First-principles data

formula & symmetry & case & theory & remark & substitution energy [eV] \\
\hline
AlAs3In5Sb3 & No. 6 & substitutional zinc on the indium site (site 4 of 5), sublattice concentration 1/10 & DFT-LDA & doubtful: it includes the strain energy of another functional's geometry & 0.4 \\